Computed values

polar orthorhombic hafnia in Pca2₁, point defect Zr_Hf, charge -1, spin 1/2, about C1 symmetry, nucleus: Hf with 7 O at 2.07 to 2.34 Å, 3.27 Å from the atom with the most spin | DD-PBE0 on HSE06 geometries (remark: the electron may be partly the host's own) | spin density integrated over the atom's Voronoi cell 0.098 electrons
hydroxylated (101) surface of α-cristobalite SiO₂, 4.9 OH nm⁻², all single silanols, reaction O-H* + BCl3 → O-BCl2* + HCl (first ligand exchange), 1.63 nm² surface cell | r²SCAN+rVV10 (remark: other bonds change too) | zero-point energy correction to the activation energy from the adsorbed state -0.01 eV